Crystal	Symmetry	Method	Result	measured
zinc blende CrN	-	r²SCAN	energy of formation -0.67 eV/atom	CrN (Fm-3m): formation enthalpy = -121 kJ/mol (298 K)
PN<sub>2</sub>H	#19	GGA-PBEsol	volume 9.6 Å³/atom	-
NbSe<sub>2</sub>Br<sub>2</sub>	#12	HSE	calculated band gap 1.90 eV	-
TiKO<sub>2</sub>	#82	r2SCAN+U	calculated band gap 0.49 eV	-
ReW<sub>2</sub>BC	#63	r²SCAN	volume 11.5 Å³/atom	-
TlVF3	Pm-3m	r2SCAN+U	largest atomic moment 2.28 μB; magnetisation 0.00 T; lead of parallel spins over the best other order -29 meV per magnetic atom	-
BiRhTe	P213	r2SCAN+rVV10	energy of formation -0.44 eV/atom	-
AlK<sub>3</sub>H<sub>6</sub>	#225	HSE	energy of formation -0.24 eV/atom	-
BaRu4As12	Im-3	GGA-PBE	energy of formation -0.42 eV/atom	-
Sn<sub>4</sub>Ru<sub>9</sub>Ti<sub>7</sub>	#82	r²SCAN	energy of formation -0.62 eV/atom	-
Ba<sub>2</sub>LiNaF<sub>6</sub>	#148	HSE	calculated band gap 8.91 eV	-
Pt<sub>2</sub>UB	#180	r²SCAN	largest atomic moment 2.41 μB; magnetisation 0.00 T; size of the spin polarisation at Fermi level 0.0 %; lead of parallel spins over the best other order -6 meV per magnetic atom	-